compound	space group	functional	computed band gap [eV]
HfZr2GeO8	Amm2	r²SCAN	3.18